Computed values

Crystal  Symmetry  System  Functional  Remark  Surface energy [J/m^2]
lanthanum manganese tin oxide La₁₇MnSn₆O₃₆  #1  (001) face  r2SCAN  perhaps lowered by a distortion  0.6
scandium zirconium carbide Sc₅ZrC₄  #12  (10-1) face  r2SCAN  -  1.2
intermetallic Ti₂MoIr  #225  (311) face  r2SCAN+rVV10  -  3.0
L12 Fe3Ni  Pm-3m  (110) surface  r2SCAN  -  2.4
Ca3Ga2Ge3  Pnma  (114) surface  r2SCAN  -  0.8
InB3O6  R3  (11-20) surface  r2SCAN  -  0.7
molybdenum gallium germanide Mo₆GaGe  #200  (210) face  r2SCAN  -  2.8
mercury beryllium selenide HgBeSe₂  #122  (102) face  r2SCAN  -  0.3